{"formula": "O_i near the SiO₂/Si₃N₄ interface", "case": "2.9 Å from interface 1 in a-Si₃N₄, bonded to 2 Si for q = +1 and to 2 Si for q = -2", "xc": "HSE06", "remark": "one site in one model; a metastable level; includes a wider rearrangement of the stack; not converged with the cell's size; this method missed its lab check", "vertical level above valence band of amorphous Si3N4 (charge -1 to 0) [eV]": 1.61, "relaxation energy after the vertical transition (charge -1 to 0) [eV]": 1.55, "mass-weighted displacement ΔQ between the charge states (0/-1) [amu^½ Å]": 3.0}